DFT results

Calculations on Bi(Sb)× (next to 6 Te) in Bi₂Sb₂SeTe₅ in Cm (30-atom supercell, referenced to the pure elements) with r²SCAN+D3(BJ) yield a formation energy of -0.3 eV.
With DFT-PBE, we obtain for a neutral Sn vacancy in SnSi2O6 in C2 (36-atom cell, from the pure elements) (remark: doubtful: it includes the strain energy of another functional's geometry) a formation energy of 11.4 eV.
With SevenNet-l3i5+D3(BJ) (machine-learned potential), we obtain for Ga(Sc)× in GaAl₂Sc₃N₆ in R3 (24-atom supercell, referenced to the pure elements) a formation energy of 2.2 eV.
Calculations on a neutral Al-on-P antisite in AlPS2Se2 in P-4 (24-atom cell, from the pure elements) with SevenNet-l3i5 (machine-learned potential) (remark: doubtful: it includes the strain energy of another functional's geometry) yield a formation energy of -0.4 eV.
With DFT-PBE, we obtain for a neutral N vacancy (next to 4 Al) in GaAlNP in P3m1 (under -1% of biaxial strain in the (0001) plane (on the ordered crystal's own axes), 32-atom cell, from the pure elements) (remark: doubtful: it includes the strain energy of another functional's geometry) a formation energy of 4.7 eV.
Calculations on V(O)× (site 3 of 3) in Zr₂Ba₃O₇ in I4/mmm (24-atom supercell, referenced to the pure elements) with DFT-PBE yield a formation energy of 6.0 eV.
With DFT (LDA), we obtain for a neutral Se vacancy (next to 3 Mo) in TaMoSe2Te2 in P3m1 (24-atom cell, from the pure elements) (remark: doubtful: it includes the strain energy of another functional's geometry) a formation energy of 3.6 eV.
With BLYP, we obtain for V(K)× in NbTaK₂O₆ in Fm3̄m (30-atom supercell, referenced to the pure elements) (remark: doubtful: it includes the strain energy of another functional's geometry) a formation energy of 4.2 eV.
Calculations on V(O)× in α-cristobalite SiO₂ (24-atom host supercell, Si-rich regime) with DFT-PBEsol (remark: doubtful: it includes the strain energy of another functional's geometry) yield a formation energy of 0.9 eV.
With DFT-PBEsol, we obtain for V(O)× (site 5 of 6) in Zr₃HfO₈ in Pmm2 (24-atom supercell, referenced to the pure elements) (remark: doubtful: it includes the strain energy of another functional's geometry) a formation energy of 6.2 eV.
With DFT-PBE, we obtain for Cu(Al)× in AlInCu₂O₄ in R3̄m (32-atom supercell, referenced to the pure elements) a formation energy of 5.7 eV.
With DFT-r2SCAN, we obtain for a neutral O interstitial in Ta2BP in R-3m (28-atom cell, from the pure elements) a formation energy of -0.7 eV.